A Pb_Si center (3-fold site) in FeSc2Si2 (C2/m) (1/12 substitution) was studied in PBEsol, where its substitutional energy equals 2.81 eV.

Within r²SCAN, a neutral V_In center (site 2 of 3) in AlIn6ScN8 (C2/m) (32-atom host supercell) is found to have an average outward displacement of the defect's nearest neighbors of 0.123 Å and a largest displacement of a host atom of 0.131 Å.

Within EV93, the (100) surface of Ta4N5 (I4/m) (13.6 Å film) is found to have an electronic density of states near the Fermi level (within about 0.2 eV) of 0.297 states/eV per atom.

Within r²SCAN, CrInBF6 (P1) is found to have a threshold energy for strong absorption (10 per micrometer) of 3.457 eV, a power reflection coefficient at 589 nm of 8.466 %, a refractive index at 589 nm of 1.808, an extinction coefficient at 589 nm of 0.127, a refractive index at 193 nm of 1.427 and an extinction coefficient at 193 nm of 0.559.